First-principles data

baddeleyite (ZrO2), complex formed by a substitutional Ga impurity at the Zr site and a substitutional F impurity at the O site, charge -1, spin 1/2, on the O site with 3 Zr at a mean 2.09 Å, about C1 symmetry, nucleus: O with 2 Zr at 2.03 to 2.06 Å and 1 Ga at 2.07 Å, 2.07 Å from the atom with the most spin by DD-PBE0 on HSE06 geometries (remark: this charge is never the stable one) → ¹⁷O Fermi contact term -37.6 MHz, anisotropic part b of the ¹⁷O hyperfine interaction (A∥ = a_iso + 2b) -5.75 MHz, ¹⁷O CQ -1.18 MHz, spin density integrated over the atom's Voronoi cell 0.043 electrons
o-HfO2 [Pca21], complex formed by an O interstitial and a substitutional Ti impurity at the Hf site, charge -1, spin 1/2, about C1 symmetry, nucleus: O with 3 Hf at 2.06 to 2.15 Å, 2.44 Å from the atom with the most spin by r2SCAN on HSE06 geometries (remark: this charge is never the stable one; the electron may be partly the host's own; in a test radical the isotropic part was over 25% off the all-electron value) → ¹⁷O Fermi contact term -9.51 MHz, anisotropic part b of the ¹⁷O hyperfine interaction (A∥ = a_iso + 2b) -7.63 MHz
rocksalt MgO, complex formed by a substitutional F impurity at the O site and a substitutional B impurity at the Mg site, charge -1, spin 1/2, about Cs symmetry, nucleus: O with 6 Mg at 2.09 to 2.13 Å, 3.02 Å from the atom with the most spin, mean of 2 alike by HSE06 hybrid DFT → ¹⁷O Fermi contact term -15.7 MHz, anisotropic part b of the ¹⁷O hyperfine interaction (A∥ = a_iso + 2b) -1.65 MHz, ¹⁷O CQ 0.35 MHz, asymmetry parameter η 0.83, spin density integrated over the atom's Voronoi cell 0.012 electrons, site-projected net spin of s character (PAW sphere) 0.002 electrons
quartz-type GeO2, complex formed by a Ge vacancy and a substitutional Hf impurity at the Ge site, charge -1, spin 1/2, about C1 symmetry, nucleus: O with 1 O at 1.31 Å and 1 Hf at 2.57 Å, part of the defect and with the most spin by HSE06 hybrid DFT → ¹⁷O Fermi contact term -52.0 MHz, anisotropic part b of the ¹⁷O hyperfine interaction (A∥ = a_iso + 2b) -114 MHz, ¹⁷O CQ 17.7 MHz, asymmetry parameter η 0.67, spin density integrated over the atom's Voronoi cell 0.658 electrons, site-projected net spin of s character (PAW sphere) 0.011 electrons
alpha-Al2O3 [R-3c], interstitial Ta, charge +1, spin 1, about S6 symmetry, nucleus: O with 4 Al at 1.87 to 2.23 Å and 1 Ta at 2.15 Å, 2.15 Å from the atom with the most spin, mean of 6 alike by PBEsol on HSE06 geometries → ¹⁷O Fermi contact term 1.62 MHz, anisotropic part b of the ¹⁷O hyperfine interaction (A∥ = a_iso + 2b) 2.39 MHz, ¹⁷O CQ -1.37 MHz, spin density integrated over the atom's Voronoi cell 0.088 electrons
β-Ga2O3 [C2/m], complex formed by a substitutional Li impurity at the Ga site and a substitutional Ca impurity at the Ga site, charge -2, spin 1/2, on the Ga site with 4 O at a mean 1.84 Å and the Ga site with 6 O at a mean 2.00 Å, about C1 symmetry, nucleus: O with 2 Ga at 1.78 to 1.84 Å and 1 Li at 1.84 Å, 2.66 Å from the atom with the most spin by DD-PBE0 on HSE06 geometries → ¹⁷O Fermi contact term -11.5 MHz, anisotropic part b of the ¹⁷O hyperfine interaction (A∥ = a_iso + 2b) -8.34 MHz, ¹⁷O CQ -5.67 MHz, spin density integrated over the atom's Voronoi cell 0.046 electrons
cubic Y2O3 [Ia-3], Cu on Y's site, charge +2, spin 1, on the Y site with 6 O at a mean 2.28 Å, about C1 symmetry, nucleus: O with 4 Y at 2.24 to 2.33 Å, 2.8 Å from the atom with the most spin by HSE06 hybrid DFT (remark: a lower, rearranged state exists) → ¹⁷O Fermi contact term -2.11 MHz, anisotropic part b of the ¹⁷O hyperfine interaction (A∥ = a_iso + 2b) -3.30 MHz, ¹⁷O CQ -0.89 MHz, asymmetry parameter η 0.63, spin density integrated over the atom's Voronoi cell 0.036 electrons, site-projected net spin of s character (PAW sphere) 0.001 electrons
HfZrO4 [Pc], complex formed by a substitutional Y impurity at the Hf site and a substitutional Ga impurity at the Hf site, polar orthorhombic phase, Hf and Zr in alternate (001) planes, charge -1, spin 1/2, about C1 symmetry, nucleus: O with 2 Hf at 2.05 to 2.14 Å and 1 Zr at 2.16 Å, 4.98 Å from the atom with the most spin by HSE06 hybrid DFT (remark: a lower, rearranged state exists) → ¹⁷O Fermi contact term -3.27 MHz, anisotropic part b of the ¹⁷O hyperfine interaction (A∥ = a_iso + 2b) -3.26 MHz, ¹⁷O CQ 1.32 MHz, asymmetry parameter η 0.49, spin density integrated over the atom's Voronoi cell 0.018 electrons, site-projected net spin of s character (PAW sphere) 0.001 electrons
zircon-type HfSiO4, complex formed by a substitutional La impurity at the Hf site and a substitutional Al impurity at the Si site, charge -1, spin 1/2, about C1 symmetry, nucleus: O with 1 Al at 1.69 Å, 1 Hf at 2.02 Å and 1 La at 2.35 Å, 2.47 Å from the atom with the most spin by PBEsol on HSE06 geometries → ¹⁷O Fermi contact term -4.41 MHz, anisotropic part b of the ¹⁷O hyperfine interaction (A∥ = a_iso + 2b) -24.1 MHz, ¹⁷O CQ 2.84 MHz, spin density integrated over the atom's Voronoi cell 0.147 electrons
rutile SnO2 [P42/mnm], C on O's site, charge +3, spin 1/2, about C1 symmetry, nucleus: O with 1 C at 1.37 Å and 2 Sn at 2.12 to 2.17 Å, 1.37 Å from the atom with the most spin by DD-PBE0 on HSE06 geometries (remark: this charge is never the stable one; a lower, rearranged state exists) → ¹⁷O Fermi contact term -19.6 MHz, anisotropic part b of the ¹⁷O hyperfine interaction (A∥ = a_iso + 2b) -28.2 MHz, ¹⁷O CQ -6.95 MHz, spin density integrated over the atom's Voronoi cell 0.153 electrons
α-quartz SiO2, complex formed by a substitutional P impurity at the Si site and a substitutional Ga impurity at the Si site, charge +1, spin 1/2, about C1 symmetry, nucleus: O with 2 Si at 1.60 to 1.64 Å, 2.51 Å from the atom with the most spin by DD-PBE0 on HSE06 geometries (remark: HSE06, which gave the structure, may spread the hole too far) → ¹⁷O Fermi contact term -15.7 MHz, anisotropic part b of the ¹⁷O hyperfine interaction (A∥ = a_iso + 2b) -9.27 MHz, ¹⁷O CQ -5.23 MHz, spin density integrated over the atom's Voronoi cell 0.047 electrons